Calculated properties

r²SCAN run on 4H-SiC, In-on-C substitution, 4H phase, h site of the C sublattice, +2 charge state, spin moment 3 μB finished: smallest eigenvalue of the on-site force-constant matrix of In = 17.5 eV/Å², middle eigenvalue of the on-site force-constant matrix of In = 17.6 eV/Å², largest eigenvalue of the on-site force-constant matrix of In = 17.6 eV/Å²